{"formula": "AuAlSiSe4", "sg": "I-4", "xc": "r2SCAN+D3(BJ)+SOC", "hole mass (harmonic mean over directions) [m_e]": 1.076}
{"formula": "BeHg2ZnTe4", "sg": "Pmm2", "xc": "DFT-PBEsol", "hole mass (harmonic mean over directions) [m_e]": 0.097, "shear modulus (Hill average) [GPa]": 20.09, "Young's modulus (Hill average) [GPa]": 52.86, "Poisson's ratio (Hill average)": 0.316, "longitudinal speed of sound in a polycrystal [km/s]": 3.268}
{"formula": "Ge4I5Br3", "sg": "Cm", "xc": "r2SCAN+rVV10", "remark": "doubtful", "hole mass (harmonic mean over directions) [m_e]": 1.299}
{"formula": "HfZr4S3Se7", "sg": "P3m1", "xc": "r2SCAN+D3(BJ)", "hole mass (harmonic mean over directions) [m_e]": 0.300}
{"formula": "CdSc2O4", "sg": "P-42m", "xc": "DFT-r2SCAN", "hole mass (harmonic mean over directions) [m_e]": 1.920}
{"formula": "Ga6AlN7", "sg": "I-4m2", "xc": "DFT-PBEsol", "hole mass (harmonic mean over directions) [m_e]": 0.441, "shear modulus (Hill average) [GPa]": 107.3, "Young's modulus (Hill average) [GPa]": 270.9, "elastic constant C11 [GPa]": 366.4, "elastic constant C12 [GPa]": 56.14}
{"formula": "LiZrRhSn", "sg": "F-43m", "xc": "DFT (LDA)", "hole mass (harmonic mean over directions) [m_e]": 0.941, "shear modulus (Hill average) [GPa]": 74.79, "Young's modulus (Hill average) [GPa]": 191.8, "elastic constant C11 [GPa]": 212.8, "elastic constant C12 [GPa]": 113.7}
{"formula": "Rb2LuScS4", "sg": "P-3m1", "xc": "optB86b-vdW", "hole mass (harmonic mean over directions) [m_e]": 0.598}
{"formula": "Cs2SnCl4IBr", "sg": "I4mm", "xc": "PBEsol+D3(BJ)-ATM", "hole mass (harmonic mean over directions) [m_e]": 0.894, "shear modulus (Hill average) [GPa]": 8.13, "Young's modulus (Hill average) [GPa]": 20.88, "highest zone-centre vibration of the computed cell [cm⁻¹]": 284.6, "energy of mixing from Cs2SnCl4Br2 and Cs2SnCl4I2 in the I4/mmm structure [meV/atom]": 3.978, "Poisson's ratio (Hill average)": 0.284}
{"formula": "Zn4AlGa3O10", "sg": "Fmm2", "xc": "DFT-PBEsol", "hole mass (harmonic mean over directions) [m_e]": 2.922}
{"formula": "ZrGeO4", "sg": "Pmn21", "xc": "r2SCAN+D3(BJ)", "hole mass (harmonic mean over directions) [m_e]": 1.815}
{"formula": "Cs2MgC2O6", "sg": "R-3m", "xc": "DFT-r2SCAN", "remark": "doubtful: it relaxed to a cell whose proportions differ from the given one's by over 8%", "hole mass (harmonic mean over directions) [m_e]": 1.973}